Computed values

Within PBEsol, tetragonal ZrSi5N8 (space group I-4) is found to have a computed band gap of 3.27 eV.

Within LDA, tetragonal CaHfO2I2 (space group P4mm) (at 2 GPa) is found to have a computed band gap of 1.02 eV.

Within HSE06, rhombohedral YAlO3 (space group R32) is found to have a computed band gap of 5.93 eV.

orthorhombic ZrNbN2 (space group Pmmn) was studied in PBE, where its computed band gap equals 0.00 eV.